Computed values

## sodium metaborate [I-42d, No. 122]
HSE06 hybrid DFT results
computed lowest direct bandgap: 8.459 eV